## Cr5(PO4)4 (P-1), temperature: 300
HSE06 hybrid DFT results
remark: without scattering by spins
κL along the highest-κL direction (BTE, HSE06, 300 K): 4.71 W/m·K
HSE06-BTE average κ_lat at 300 K with no isotope scattering: 4.10 W/m·K
a-axis lattice thermal conductivity at 300 K (BTE, HSE06): 4.17 W/m·K
lattice thermal conductivity κb at 300 K from HSE06 BTE calculations: 4.29 W/m·K
c-axis lattice thermal conductivity at 300 K from the Boltzmann transport equation with HSE06: 3.52 W/m·K

## SrPd3O6 (Cmmm), temperature: 300
HSE06 hybrid DFT results
κL along the highest-κL direction (BTE, HSE06, 300 K): 52.09 W/m·K
HSE06-BTE average κ_lat at 300 K with no isotope scattering: 48.04 W/m·K
four-phonon scattering rate normalized to the total rate for heat-carrying phonons at 300 K (BTE at the HSE06 level): 5.2 %
thermal-conductivity-weighted median phonon mean free path at 300 K from HSE06 BTE calculations: 205.9 nm
a-axis lattice thermal conductivity at 300 K (BTE, HSE06): 42.71 W/m·K
lattice thermal conductivity κb at 300 K from HSE06 BTE calculations: 43.43 W/m·K

## indium metaphosphate (Cc)
HSE06 hybrid DFT results
κL along the highest-κL direction (BTE, HSE06, 300 K): 1.55 W/m·K

## CdZn2S3 (Cc), temperature: 300
HSE06 hybrid DFT results
κL along the highest-κL direction (BTE, HSE06, 300 K): 12.91 W/m·K
HSE06-BTE average κ_lat at 300 K with no isotope scattering: 12.50 W/m·K
four-phonon scattering rate normalized to the total rate for heat-carrying phonons at 300 K (BTE at the HSE06 level): 15.9 %
thermal-conductivity-weighted median phonon mean free path at 300 K from HSE06 BTE calculations: 253.1 nm
a-axis lattice thermal conductivity at 300 K (BTE, HSE06): 12.80 W/m·K
lattice thermal conductivity κb at 300 K from HSE06 BTE calculations: 11.29 W/m·K

## ordered Cd0.2Zn0.8Te (I-4), temperature: 300
HSE06 hybrid DFT results
κL along the highest-κL direction (BTE, HSE06, 300 K): 8.68 W/m·K
HSE06-BTE average κ_lat at 300 K with no isotope scattering: 8.78 W/m·K
four-phonon scattering rate normalized to the total rate for heat-carrying phonons at 300 K (BTE at the HSE06 level): 15.4 %
thermal-conductivity-weighted median phonon mean free path at 300 K from HSE06 BTE calculations: 198.5 nm
a-axis lattice thermal conductivity at 300 K (BTE, HSE06): 8.68 W/m·K
lattice thermal conductivity κb at 300 K from HSE06 BTE calculations: 8.68 W/m·K

## aluminium tetraoxycarbide (Cmc21), temperature: 300, grain: 2000
HSE06 hybrid DFT results
κL along the highest-κL direction (BTE, HSE06, 300 K): 60.63 W/m·K
HSE06-BTE average κ_lat at 300 K with no isotope scattering: 48.63 W/m·K
four-phonon scattering rate normalized to the total rate for heat-carrying phonons at 300 K (BTE at the HSE06 level): 3.2 %
thermal-conductivity-weighted median phonon mean free path at 300 K from HSE06 BTE calculations: 204.4 nm
a-axis lattice thermal conductivity at 300 K (BTE, HSE06): 60.63 W/m·K
lattice thermal conductivity κb at 300 K from HSE06 BTE calculations: 37.91 W/m·K

## Ag2CdZn3In2S8 (P1)
HSE06 hybrid DFT results
κL along the highest-κL direction (BTE, HSE06, 300 K): 4.28 W/m·K

## Mg3Al2N4 (C2/c)
HSE06 hybrid DFT results
κL along the highest-κL direction (BTE, HSE06, 300 K): 10.61 W/m·K
ΔκL/κL from natural to isotopically pure composition (HSE06, 300 K): 0.94 %

## Y2GaSe (Cmcm), temperature: 300, grain: 1
HSE06 hybrid DFT results
remark: without scattering by electrons; metallic, and in good metals electrons carry most of the heat; the lattice part leaves out scattering by electrons, so may be too high
κL along the highest-κL direction (BTE, HSE06, 300 K): 14.03 W/m·K
HSE06-BTE average κ_lat at 300 K with no isotope scattering: 11.35 W/m·K
a-axis lattice thermal conductivity at 300 K (BTE, HSE06): 12.92 W/m·K
lattice thermal conductivity κb at 300 K from HSE06 BTE calculations: 6.15 W/m·K
c-axis lattice thermal conductivity at 300 K from the Boltzmann transport equation with HSE06: 14.03 W/m·K

## Mg2Sn2AsP3 (C2), temperature: 300
HSE06 hybrid DFT results
κL along the highest-κL direction (BTE, HSE06, 300 K): 17.66 W/m·K
HSE06-BTE average κ_lat at 300 K with no isotope scattering: 16.16 W/m·K
four-phonon scattering rate normalized to the total rate for heat-carrying phonons at 300 K (BTE at the HSE06 level): 7.4 %
thermal-conductivity-weighted median phonon mean free path at 300 K from HSE06 BTE calculations: 230.1 nm
a-axis lattice thermal conductivity at 300 K (BTE, HSE06): 17.16 W/m·K
lattice thermal conductivity κb at 300 K from HSE06 BTE calculations: 13.88 W/m·K

## SnV3O9 (P-1), temperature: 300
HSE06 hybrid DFT results
remark: without scattering by spins
κL along the highest-κL direction (BTE, HSE06, 300 K): 4.69 W/m·K
HSE06-BTE average κ_lat at 300 K with no isotope scattering: 3.70 W/m·K
a-axis lattice thermal conductivity at 300 K (BTE, HSE06): 3.64 W/m·K
lattice thermal conductivity κb at 300 K from HSE06 BTE calculations: 4.56 W/m·K
c-axis lattice thermal conductivity at 300 K from the Boltzmann transport equation with HSE06: 3.34 W/m·K

## pyroxene-type BiGaO3
HSE06 hybrid DFT results
κL along the highest-κL direction (BTE, HSE06, 300 K): 4.26 W/m·K

## CuAl5S8 (P-42m)
HSE06 hybrid DFT results
κL along the highest-κL direction (BTE, HSE06, 300 K): 8.29 W/m·K

## calcium scandium oxide (Pnma)
HSE06 hybrid DFT results
κL along the highest-κL direction (BTE, HSE06, 300 K): 10.93 W/m·K

## Ca3MnO4 (R-3m), temperature: 300
HSE06 hybrid DFT results
remark: without scattering by spins
κL along the highest-κL direction (BTE, HSE06, 300 K): 6.52 W/m·K
HSE06-BTE average κ_lat at 300 K with no isotope scattering: 5.84 W/m·K
a-axis lattice thermal conductivity at 300 K (BTE, HSE06): 6.52 W/m·K
lattice thermal conductivity κb at 300 K from HSE06 BTE calculations: 6.52 W/m·K
c-axis lattice thermal conductivity at 300 K from the Boltzmann transport equation with HSE06: 4.28 W/m·K

## defect chalcopyrite cadmium gallium telluride, temperature: 300
HSE06 hybrid DFT results
κL along the highest-κL direction (BTE, HSE06, 300 K): 4.11 W/m·K
HSE06-BTE average κ_lat at 300 K with no isotope scattering: 3.65 W/m·K
four-phonon scattering rate normalized to the total rate for heat-carrying phonons at 300 K (BTE at the HSE06 level): 10.1 %
thermal-conductivity-weighted median phonon mean free path at 300 K from HSE06 BTE calculations: 95.2 nm
a-axis lattice thermal conductivity at 300 K (BTE, HSE06): 3.33 W/m·K
lattice thermal conductivity κb at 300 K from HSE06 BTE calculations: 3.33 W/m·K

## CaLaMgTaO6 (Pc), temperature: 300
HSE06 hybrid DFT results
κL along the highest-κL direction (BTE, HSE06, 300 K): 3.50 W/m·K
HSE06-BTE average κ_lat at 300 K with no isotope scattering: 3.22 W/m·K
four-phonon scattering rate normalized to the total rate for heat-carrying phonons at 300 K (BTE at the HSE06 level): 6.0 %
thermal-conductivity-weighted median phonon mean free path at 300 K from HSE06 BTE calculations: 41.9 nm
a-axis lattice thermal conductivity at 300 K (BTE, HSE06): 3.40 W/m·K
lattice thermal conductivity κb at 300 K from HSE06 BTE calculations: 2.88 W/m·K

## hexagonal gallium monophosphide
HSE06 hybrid DFT results
κL along the highest-κL direction (BTE, HSE06, 300 K): 116.26 W/m·K
ΔκL/κL from natural to isotopically pure composition (HSE06, 300 K): 10.46 %

## strontium indium oxide (Pnma)
HSE06 hybrid DFT results
κL along the highest-κL direction (BTE, HSE06, 300 K): 9.60 W/m·K
ΔκL/κL from natural to isotopically pure composition (HSE06, 300 K): 0.51 %

## GdTiSbO6 (P312), temperature: 300
HSE06 hybrid DFT results
remark: without scattering by spins
κL along the highest-κL direction (BTE, HSE06, 300 K): 7.06 W/m·K
HSE06-BTE average κ_lat at 300 K with no isotope scattering: 6.61 W/m·K
a-axis lattice thermal conductivity at 300 K (BTE, HSE06): 7.06 W/m·K
lattice thermal conductivity κb at 300 K from HSE06 BTE calculations: 7.06 W/m·K
c-axis lattice thermal conductivity at 300 K from the Boltzmann transport equation with HSE06: 5.55 W/m·K

## AgCuGa2Te2S2 (C2), temperature: 300
HSE06 hybrid DFT results
κL along the highest-κL direction (BTE, HSE06, 300 K): 1.50 W/m·K
HSE06-BTE average κ_lat at 300 K with no isotope scattering: 1.31 W/m·K
four-phonon scattering rate normalized to the total rate for heat-carrying phonons at 300 K (BTE at the HSE06 level): 18.7 %
thermal-conductivity-weighted median phonon mean free path at 300 K from HSE06 BTE calculations: 43.9 nm
a-axis lattice thermal conductivity at 300 K (BTE, HSE06): 1.18 W/m·K
lattice thermal conductivity κb at 300 K from HSE06 BTE calculations: 1.24 W/m·K

## Cu2SiTe2S (Cmc21), temperature: 300
HSE06 hybrid DFT results
κL along the highest-κL direction (BTE, HSE06, 300 K): 4.26 W/m·K
HSE06-BTE average κ_lat at 300 K with no isotope scattering: 3.66 W/m·K
four-phonon scattering rate normalized to the total rate for heat-carrying phonons at 300 K (BTE at the HSE06 level): 11.5 %
thermal-conductivity-weighted median phonon mean free path at 300 K from HSE06 BTE calculations: 150.0 nm
a-axis lattice thermal conductivity at 300 K (BTE, HSE06): 3.12 W/m·K
lattice thermal conductivity κb at 300 K from HSE06 BTE calculations: 3.47 W/m·K

## ordered Mg0.2Cd0.8O (P3m1)
HSE06 hybrid DFT results
κL along the highest-κL direction (BTE, HSE06, 300 K): 13.37 W/m·K

## scheelite calcium wolframate, temperature: 300
HSE06 hybrid DFT results
κL along the highest-κL direction (BTE, HSE06, 300 K): 2.42 W/m·K
HSE06-BTE average κ_lat at 300 K with no isotope scattering: 2.39 W/m·K
four-phonon scattering rate normalized to the total rate for heat-carrying phonons at 300 K (BTE at the HSE06 level): 5.7 %
thermal-conductivity-weighted median phonon mean free path at 300 K from HSE06 BTE calculations: 7.5 nm
a-axis lattice thermal conductivity at 300 K (BTE, HSE06): 2.42 W/m·K
lattice thermal conductivity κb at 300 K from HSE06 BTE calculations: 2.42 W/m·K
experiment: thermal conductivity 4.6 W/(m K) (single crystal)

## Ca4GeO6 (R-3c)
HSE06 hybrid DFT results
κL along the highest-κL direction (BTE, HSE06, 300 K): 6.25 W/m·K

## Mg2InPN4 (Pmn21), temperature: 300
HSE06 hybrid DFT results
κL along the highest-κL direction (BTE, HSE06, 300 K): 34.78 W/m·K
HSE06-BTE average κ_lat at 300 K with no isotope scattering: 32.21 W/m·K
four-phonon scattering rate normalized to the total rate for heat-carrying phonons at 300 K (BTE at the HSE06 level): 2.2 %
thermal-conductivity-weighted median phonon mean free path at 300 K from HSE06 BTE calculations: 366.7 nm
a-axis lattice thermal conductivity at 300 K (BTE, HSE06): 34.78 W/m·K
lattice thermal conductivity κb at 300 K from HSE06 BTE calculations: 25.75 W/m·K

## ordered In0.5Ga0.5N (Pmc21)
HSE06 hybrid DFT results
κL along the highest-κL direction (BTE, HSE06, 300 K): 92.77 W/m·K
ΔκL/κL from natural to isotopically pure composition (HSE06, 300 K): 5.7 %

## dolomite CaMg(CO3)2 (R-3), temperature: 300
HSE06 hybrid DFT results
κL along the highest-κL direction (BTE, HSE06, 300 K): 7.38 W/m·K
HSE06-BTE average κ_lat at 300 K with no isotope scattering: 7.03 W/m·K
four-phonon scattering rate normalized to the total rate for heat-carrying phonons at 300 K (BTE at the HSE06 level): 14.5 %
thermal-conductivity-weighted median phonon mean free path at 300 K from HSE06 BTE calculations: 16.1 nm
a-axis lattice thermal conductivity at 300 K (BTE, HSE06): 7.38 W/m·K
lattice thermal conductivity κb at 300 K from HSE06 BTE calculations: 7.38 W/m·K
experiment: thermal conductivity 4.7 W/(m K) (dolomite, single crystal, in the basal plane, 298 K)

## SrGeTeO6 (P312), temperature: 300
HSE06 hybrid DFT results
κL along the highest-κL direction (BTE, HSE06, 300 K): 12.45 W/m·K
HSE06-BTE average κ_lat at 300 K with no isotope scattering: 10.31 W/m·K
four-phonon scattering rate normalized to the total rate for heat-carrying phonons at 300 K (BTE at the HSE06 level): 5.2 %
thermal-conductivity-weighted median phonon mean free path at 300 K from HSE06 BTE calculations: 36.6 nm
a-axis lattice thermal conductivity at 300 K (BTE, HSE06): 12.45 W/m·K
lattice thermal conductivity κb at 300 K from HSE06 BTE calculations: 12.45 W/m·K

## lithium aluminum disulfide (I-42d)
HSE06 hybrid DFT results
κL along the highest-κL direction (BTE, HSE06, 300 K): 25.21 W/m·K

## NbO2I (Pnma), temperature: 300
HSE06+D3 results
κL along the highest-κL direction (BTE, HSE06, 300 K): 12.41 W/m·K
HSE06-BTE average κ_lat at 300 K with no isotope scattering: 8.55 W/m·K
four-phonon scattering rate normalized to the total rate for heat-carrying phonons at 300 K (BTE at the HSE06 level): 7.5 %
thermal-conductivity-weighted median phonon mean free path at 300 K from HSE06 BTE calculations: 25.1 nm
a-axis lattice thermal conductivity at 300 K (BTE, HSE06): 1.21 W/m·K
lattice thermal conductivity κb at 300 K from HSE06 BTE calculations: 12.41 W/m·K

## Ca3Ga2N4 (C2/c)
HSE06 hybrid DFT results
κL along the highest-κL direction (BTE, HSE06, 300 K): 5.77 W/m·K